Compound & Space group & System & Method & Calculated difference between the minimum direct and fundamental band gaps including spin–orbit coupling [eV] & Calculated absorption onset relative to the band gap with spin–orbit coupling [eV] & Variation of the optical absorption onset with polarisation (SOC included) [eV] & Linear absorption coefficient at a wavelength of 589 nm including spin-orbit effects [per μm] & Upper limit of solar power conversion efficiency (PCE) for a 500 nm film with SOC included [%] & SOC-included refractive index at a wavelength of 589 nm \\
\hline
Ga4As3P & P-43m & gap: own, wavelength: 589, thickness: 500 & PBE with spin-orbit coupling & 0.00 & 0.09 & 0.00 & 5.37 & 29.5 & 3.98 \\